Calculated properties

With r2SCAN+rVV10, we obtain for Au_4 cluster on graphene (most stable cluster geometry obtained, surface reaction not included) (remark: this method missed its lab check) an energy gain per atom on clustering of isolated adatoms (positive if clustering is favorable) of 1.53 eV, a dissociation energy for loss of one atom as an isolated adatom of 2.46 eV, a formation energy per atom with respect to bulk metal of 1.78 eV, a per-atom atomization energy of the supported cluster, to free atoms and the bare surface of 2.03 eV and a fragmentation energy into adsorbed clusters of 2 and 2 atoms of 1.26 eV.
With r2SCAN+rVV10, we obtain for Ir_3 on single-layer MoTe2 (most stable cluster geometry obtained, surface reaction not included) (remark: this method missed its lab check; rests on an intact structure that is metastable against reacting with the surface) an energy gain per atom on clustering of isolated adatoms (positive if clustering is favorable) of 0.85 eV, a dissociation energy for loss of one atom as an isolated adatom of 2.16 eV, a formation energy per atom with respect to bulk metal of 3.29 eV and a per-atom atomization energy of the supported cluster, to free atoms and the bare surface of 4.29 eV.
With rev-vdW-DF2, we obtain for Ni2 cluster adsorbed on Si(111) with 1 ML H (H to top Si atom ratio of 1:1) (putative global minimum, including any reaction with the surface) (remark: the same calculation in r2SCAN+rVV10 missed its lab check; an atom lies within the surface; includes the cost of raising sunken adatoms to the surface; it reacts with the surface, and a lower structure may well be missing) an energy gain per atom on clustering of isolated adatoms (positive if clustering is favorable) of -0.18 eV.
Calculations on a cluster of 3 cobalt atoms on an octahedrally coordinated (1T) PtSe2 monolayer (most stable cluster geometry obtained, surface reaction not included) with r2SCAN+rVV10 (remark: this method missed its lab check; rests on an intact structure that is metastable against reacting with the surface) yield an energy gain per atom on clustering of isolated adatoms (positive if clustering is favorable) of 0.38 eV, a dissociation energy for loss of one atom as an isolated adatom of 0.97 eV and a per-atom atomization energy of the supported cluster, to free atoms and the bare surface of 2.74 eV.
Calculations on a cluster of 4 rhodium atoms on an octahedrally coordinated (1T) SnS2 monolayer (most stable cluster geometry obtained, surface reaction not included) with rev-vdW-DF2 (remark: the same calculation in r2SCAN+rVV10 missed its lab check; rests on an intact structure that is metastable against reacting with the surface; the flat form isn't level) yield an energy gain per atom on clustering of isolated adatoms (positive if clustering is favorable) of -0.42 eV, a formation energy per atom with respect to bulk metal of 1.37 eV and a per-atom atomization energy of the supported cluster, to free atoms and the bare surface of 4.74 eV.
With RPBE, we obtain for Ru_4/TiC(100) (clean surface) (most stable cluster geometry obtained, surface reaction not included) (remark: the same calculation in r2SCAN+rVV10 missed its lab check; a much lower form may have been missed) an energy gain per atom on clustering of isolated adatoms (positive if clustering is favorable) of 0.97 eV, a formation energy per atom with respect to bulk metal of 1.25 eV and a per-atom atomization energy of the supported cluster, to free atoms and the bare surface of 4.73 eV.
Calculations on palladium cluster (n = 2) on a bare TiN(111) substrate with an titanium-terminated surface (most stable cluster geometry obtained, surface reaction not included) with PBEsol (remark: the same calculation in r2SCAN+rVV10 missed its lab check; includes a change of the slab's own moment; the program warned about an electronic state; the slab's magnetism may be an artefact) yield an energy gain per atom on clustering of isolated adatoms (positive if clustering is favorable) of 0.09 eV and a dissociation energy for loss of one atom as an isolated adatom of 0.17 eV.
With PBEsol, we obtain for Co_6 on single-layer MoSe2 (most stable cluster geometry obtained, surface reaction not included) (remark: the same calculation in r2SCAN+rVV10 missed its lab check; a cluster changed between flat and heaped in this method; the flat form isn't level) an energy gain per atom on clustering of isolated adatoms (positive if clustering is favorable) of 0.80 eV, a formation energy per atom with respect to bulk metal of 2.08 eV and a per-atom atomization energy of the supported cluster, to free atoms and the bare surface of 3.74 eV.
With RPBE, we obtain for Co6 cluster on Ta(110) (most stable cluster geometry obtained, surface reaction not included) (remark: the same calculation in r2SCAN+rVV10 missed its lab check; its magnetic state differs between methods) an energy gain per atom on clustering of isolated adatoms (positive if clustering is favorable) of -0.04 eV, a dissociation energy for loss of one atom as an isolated adatom of -0.02 eV, a formation energy per atom with respect to bulk metal of 0.02 eV, a per-atom atomization energy of the supported cluster, to free atoms and the bare surface of 4.33 eV, a fragmentation energy into adsorbed clusters of 4 and 2 atoms of 0.11 eV and a fragmentation energy into adsorbed clusters of 3 and 3 atoms of 0.26 eV.
With r2SCAN+rVV10, we obtain for a 4-atom Au cluster on monolayer MoS2 (lowest form found, unreacted with the surface) (remark: this method missed its lab check) an energy gain per atom on clustering of isolated adatoms (positive if clustering is favorable) of 1.28 eV, a dissociation energy for loss of one atom as an isolated adatom of 1.96 eV, a formation energy per atom with respect to bulk metal of 1.49 eV, a per-atom atomization energy of the supported cluster, to free atoms and the bare surface of 2.33 eV and a fragmentation energy into adsorbed clusters of 2 and 2 atoms of 1.30 eV.
Calculations on Al3 cluster on Ru(0001) (most stable cluster geometry obtained, surface reaction not included) with r2SCAN+rVV10 (remark: this method missed its lab check) yield an energy gain per atom on clustering of isolated adatoms (positive if clustering is favorable) of 0.16 eV, a formation energy per atom with respect to bulk metal of -0.92 eV and a per-atom atomization energy of the supported cluster, to free atoms and the bare surface of 4.66 eV.
With HSE06+D3(BJ)//r2SCAN+rVV10, we obtain for Sb_4/GaN(10-10) (clean surface) (most stable cluster geometry obtained, surface reaction not included) (remark: the same calculation in r2SCAN+rVV10 missed its lab check) an energy gain per atom on clustering of isolated adatoms (positive if clustering is favorable) of 1.03 eV, a per-atom atomization energy of the supported cluster, to free atoms and the bare surface of 3.53 eV and a fragmentation energy into adsorbed clusters of 2 and 2 atoms of 0.94 eV.
Calculations on Mn6 cluster on W(110) (most stable cluster geometry obtained, surface reaction not included) with PBEsol (remark: the same calculation in r2SCAN+rVV10 missed its lab check) yield an energy gain per atom on clustering of isolated adatoms (positive if clustering is favorable) of 0.38 eV, a dissociation energy for loss of one atom as an isolated adatom of 0.58 eV, a per-atom atomization energy of the supported cluster, to free atoms and the bare surface of 4.29 eV, a fragmentation energy into adsorbed clusters of 4 and 2 atoms of 0.89 eV and a fragmentation energy into adsorbed clusters of 3 and 3 atoms of 0.80 eV.
With RPBE, we obtain for supported Al_4 cluster on bare β-phase Mo2N(001) (most stable cluster geometry obtained, surface reaction not included) (remark: the same calculation in r2SCAN+rVV10 missed its lab check) an energy gain per atom on clustering of isolated adatoms (positive if clustering is favorable) of 0.21 eV, a dissociation energy for loss of one atom as an isolated adatom of 0.27 eV, a formation energy per atom with respect to bulk metal of -0.27 eV, a per-atom atomization energy of the supported cluster, to free atoms and the bare surface of 3.43 eV and a fragmentation energy into adsorbed clusters of 2 and 2 atoms of 0.62 eV.
With rev-vdW-DF2, we obtain for a 3-atom Mo cluster on monolayer 1T-HfS2 (lowest form found, unreacted with the surface) (remark: the same calculation in r2SCAN+rVV10 missed its lab check; rests on an intact structure that is metastable against reacting with the surface) an energy gain per atom on clustering of isolated adatoms (positive if clustering is favorable) of 0.05 eV, a dissociation energy for loss of one atom as an isolated adatom of 0.76 eV, a formation energy per atom with respect to bulk metal of 2.62 eV and a per-atom atomization energy of the supported cluster, to free atoms and the bare surface of 4.14 eV.
Calculations on adsorbed Mo cluster of size n = 2 on Mo(110) (most stable cluster geometry obtained, surface reaction not included) with r2SCAN+rVV10 (remark: this method missed its lab check) yield an energy gain per atom on clustering of isolated adatoms (positive if clustering is favorable) of 0.19 eV, a dissociation energy for loss of one atom as an isolated adatom of 0.38 eV, a formation energy per atom with respect to bulk metal of 0.94 eV and a per-atom atomization energy of the supported cluster, to free atoms and the bare surface of 5.04 eV.